Calculated properties

compound	symmetry	method	bulk modulus [GPa]
monoclinic La$_6$NO$_5$	C2/m	MACE-MPA-0 (machine-learned potential)	140
hexagonal Sc$_3$RhAl$_3$Sn$_2$	P-62m	SevenNet-0 (machine-learned potential)	69
monoclinic Ag$_2$MnCr$_2$S$_6$	C2/m	DFT (PBEsol)	56
Zn3SeTe2	P63mc	PET-OMat-S (machine-learned potential)	45
tetragonal Rb$_2$TeO$_2$F$_4$	I4/m	DFT (PBEsol)	13
rhombohedral CsK$_4$CuBi$_2$	R-3m	PET-OMat-S (machine-learned potential)	12
hexagonal CmCl$_3$	P6$_3$/m	DFT (PBEsol)	40
SrPdGa4	Cmcm	hybrid DFT (HSE06)	62
K₂SeSO₈	No. 1	DFT (PBEsol)	17
Cd3Hg3S2Se4	P1	Stillinger-Weber (force field)	56
triclinic MgBeSi$_2$As$_3$P	P1	PET-OMAD-S (machine-learned potential)	72
tetragonal Zr$_6$AuAg	I4/mmm	DFT (PBEsol)	115
orthorhombic Nb$_3$CAs	Cmcm	PET-MAD-S 1.6 (machine-learned potential)	182
monoclinic PtAuAg$_{10}$	Cm	PET-OMAD-S (machine-learned potential)	129
monoclinic MnAg$_4$Pt$_4$	Cm	PET-OMat-S (machine-learned potential)	140
ZrTi2Pt4Si4	Imm2	PET-OMat-S (machine-learned potential)	179
cubic Zr$_3$VNi$_8$Ga$_4$	Pm-3m	PET-OMat-S (machine-learned potential)	158
IrPb4	P4/nbm	PET-MAD-S 1.6 (machine-learned potential)	46
Fe4NiAl5	P4/mmm	EAM (force field)	82
rhombohedral KBiSSe	R3m	PET-OMAD-S+D3(BJ) (machine-learned potential)	42
Zn3S2Te	P63mc	MACE-MPA-0 (machine-learned potential)	53
tetragonal MgZn$_2$SSe$_2$	I-4m2	SevenNet-0 (machine-learned potential)	58
rhombohedral Sc$_2$In$_2$Al$_3$N$_7$	R-3m	PET-OMAD-S (machine-learned potential)	218
orthorhombic MoCu$_2$Ru$_2$Ni$_3$	Pmm2	hybrid DFT (HSE06)	222
tetragonal Nb$_4$WGe$_3$	I4/mcm	PET-OMat-S (machine-learned potential)	185
monoclinic K$_2$PbSSe	P2$_1$/m	DFT (PBEsol)	15
orthorhombic ordered MoAs$_{0.5}$P$_{0.5}$	Pmc2$_1$	MACE-MPA-0 (machine-learned potential)	206
tetragonal Ti$_5$Ru$_4$Rh	P4/mmm	PET-OMAD-S (machine-learned potential)	203
tetragonal Zr$_5$Ru	P4/mmm	DFT (PBEsol)	117
Sc2Rh3Ga	P-3m1	PET-OMat-S (machine-learned potential)	147
orthorhombic Ti$_5$ReMo$_2$	Pmm2	DFT (PBEsol)	163
tetragonal Fe$_4$CoSb$_4$	I4/m	SevenNet-l3i5 (machine-learned potential)	72